{"compound": "Gd2CuO4 (gadolinium copper oxide)", "space_group": "No. 139", "method": "PBEsol", "lattice parameter along the a axis [Å]": 3.853, "unit-cell edge length c [Å]": 11.79, "ρ_calc [g cm⁻³]": 8.390, "⟨dNN⟩ [Å]": 2.116, "min. internuclear distance [Å]": 1.927, "experiment": "a = 3.89, c = 11.85 Å (tetragonal)"}
{"compound": "Si2GeSn", "space_group": "Ama2", "system": "(100) surface, 8.0 Å film, hydrogen-capped", "method": "PBEsol", "ionization potential (IP) [eV]": 4.58}
{"compound": "CdZnSiO4", "space_group": "No. 8", "system": "neutral V_Cd (6-fold site), 28-atom cell, from the pure elements", "method": "BLYP+D3", "remark": "doubtful: it includes the strain energy of another functional's geometry", "E_form [eV]": 4.58}
{"compound": "BaSrLaO3", "space_group": "No. 15", "method": "HSE06", "remark": "doubtful: it includes the strain energy of another functional's geometry", "mixing enthalpy with respect to Immm Ba2LaO3 and Immm Sr2LaO3 [meV per atom]": 5.964}
{"compound": "BaAgO2", "space_group": "No. 65", "method": "HSEsol", "calculated energy band gap [eV]": 0.00}
{"compound": "Ir2Pt(0001) surface", "space_group": "No. 164", "system": "6.7 Å film", "method": "r2SCAN+SOC", "E_vac − EF [eV]": 5.60}
{"compound": "In3Ga3P2Sb4", "space_group": "No. 21", "method": "MACE-MPA-0+D3(BJ) (machine-learned potential)", "bulk modulus [GPa]": 57}
{"compound": "CsIF(101) surface", "space_group": "No. 139", "system": "8.5 Å film", "method": "r2SCAN", "CBM depth below vacuum [eV]": 2.45}